When the gas-phase reaction Ru(cyclo[CHCHCHCHN])(EtCp) + SiF(OSiH3)3 → Ru(EtCp)F + Si(OSiH3)3(cyclo[NCHCHCHCH]) (second reactant: a molecular model of a fluoride; surface modeled: silica) is calculated with collision-limit rate theory on PBE0-D3(BJ)//ωB97X-D3(BJ) (remark: not checked against measurements; no saddle was found, and the real rate may be far lower), the log10 of an upper limit on the rate constant (cm³ molecule⁻¹ s⁻¹) at 100 °C in the high-pressure limit is -40.3, the log10 of an upper limit on the rate constant (cm³ molecule⁻¹ s⁻¹) at 200 °C in the high-pressure limit is -33.5, the log10 of an upper limit on the rate constant (cm³ molecule⁻¹ s⁻¹) at 300 °C in the high-pressure limit is -29.1 and the log10 of an upper limit on the rate constant (cm³ molecule⁻¹ s⁻¹) at 400 °C in the high-pressure limit is -26.0. We ran rev-vdW-DF2 on IrCp(CO) adsorbed on Ir(111) and found that its net Bader charge of the adsorbate is 0.16 e, its adsorbate-induced work function change, one adsorbate per 1.03 nm² is -1.28 eV and its highest harmonic vibrational frequency of the adsorbate is 3164 cm-1. When an O atom (neighbours Zn at 1.91 Å (which has 4 O), Ga at 1.95 Å (6 O), Ga at 1.97 Å (4 O); 2.42 Å from the defect) at interstitial H (charge -1; as H on metal; nearest metals In at 1.8 Å, Ga at 1.9 Å, Zn at 3.3 Å, In at 3.4 Å and In at 3.4 Å) in amorphous In-Ga-Zn oxide (In:Ga:Zn = 2:2:1) is calculated with r²SCAN (remark: not checked against measurements; a learned potential made the glass; usually not the lowest form at this charge; includes a lasting rearrangement of the glass; without the cell's charged background, about 0.2 eV higher per unit of positive charge; with the core hole its sign may differ), the O 1s binding energy shift in the initial-state approximation, relative to the O mean in the pristine film is -0.43 eV and the defect-induced initial-state shift in the O 1s binding energy of the same atom is -0.59 eV. When a neutral Cl atom interacting with a neutral K atom in vacuum (lowest electronic state identified) is calculated with scalar-relativistic r2SCAN, the HOMO level at 0.15 Å separation is -5.20 eV, the HOMO level at 0.2 Å separation is -4.34 eV, the HOMO level at 0.25 Å separation is -3.60 eV, the HOMO level at 0.3 Å separation is -2.97 eV, the HOMO level at 0.35 Å separation is -1.61 eV and the HOMO level at 0.4 Å separation is -1.63 eV. When gaseous triplet Ru(C6H6)(SiH3)2 is calculated with ωB97X-D3(BJ) (remark: a species has a lower, rearranged form; a species is a high-lying triplet, not what would really form), the electric dipole magnitude is 6.11 D. We ran optB88-vdW//r2SCAN+rVV10 on the reaction benzaldehyde → C7H5O* + H* (by C-H scission) on bare Mo(110) (1.12 nm² cell) (remark: r2SCAN+rVV10 missed its lab check on barriers) and found that its reaction barrier from the adsorbed state is 0.70 eV and its saddle-point energy relative to the isolated reactants is -3.24 eV. When the Σ61 (650)[001] symmetric tilt grain boundary in diamond-cubic Si is calculated with r²SCAN (remark: may depend on the cell's size), the shortest Si-Si distance is 2.28 Å. We ran HSE06 on lithium substituting for carbon (Li_C) in 4H-silicon carbide (space group P6_3mc, hexagonal) (Wyckoff 2a site, 4-fold coordinated by Si, mean neighbour distance 1.89 Å) (remark: a charge may not be stable; the host's gap may be too narrow) and found that its ε(3+/2+) − E_v is 1.33 eV, its E_c − ε(3+/2+) is 1.81 eV, its ε(2+/+) − E_v is 1.45 eV, its E_c − ε(2+/+) is 1.69 eV, its ε(+/0) − E_v is 2.03 eV and its E_c − ε(+/0) is 1.11 eV.